Computed values

compound  system  method  remark  result
hydroxylated monoclinic ZrO2 (-111) facet with 4.5 μ-OH groups per nm²  O atom (in C9H17N2O3Zr; bonded to 2 O) of the adsorbed product of the step O-Zr(C5H5)(NMe2)2* + O3 → O-Zr(C5H5)(NMe2)(NMeCH2-OOOH)* (earlier: ZrCp(NMe2)3 binds at O-H and loses NMe2 as HNMe2), 0.75 nm⁻² coverage  PBEsol ΔSCF on r2SCAN+rVV10 geometries  its lab check passed, but had no case like this; the product may have lower forms; less sure, as electrons probably drifted into a level that the hole pulls down  BE(O 1s) relative to E_vac of the surface prior to adsorption (single-line experimental calibration) 539.33 eV; ΔEB(O 1s) relative to the substrate line 4.50 eV
bare zinc-blende ZnS(110)  O atom (bonded to H and C; donating an H bond to S) of intact adsorbed acetic acid, coverage 0.82 per nm²  PBEsol ΔSCF on r2SCAN+rVV10 geometries  its lab check passed, but had no case like this  BE(O 1s) relative to E_vac of the surface prior to adsorption (single-line experimental calibration) 539.32 eV